Calculated properties

fluorinated monoclinic HfO<sub>2</sub>(-111) surface at a F coverage of 18.3 nm⁻², reaction Hf* + 4 F* + 3 HCl(g) → Hf vacancy + HfFCl3(g) + 3 HF(g) at a top Hf atom (originally bonded to 6 F; already out on the surface, 6.3 Å from its lattice site), 1.31 nm² cell of a rebuilt version of the surface / ωB97M-V//r2SCAN+rVV10 (remark: r2SCAN+rVV10 missed its lab check on which materials etch; the surface has many rebuilt forms, and lower ones may exist; the surface is metastable, as it has a lower form) / overall reaction energy per atom removed: 3.15 eV
HfF<sub>4</sub>(100) + 1 HfF<sub>4</sub> unit, reaction Hf* + 4 F* + 4 SiI4(g) → HfI4(g) + 4 SiFI3(g) at the added Hf atom (originally bonded to 6 F), surface unit cell of 1.52 nm² / rev-vdW-DF2//r2SCAN+rVV10 (remark: r2SCAN+rVV10 missed its lab check on which materials etch) / overall reaction energy per atom removed: 0.81 eV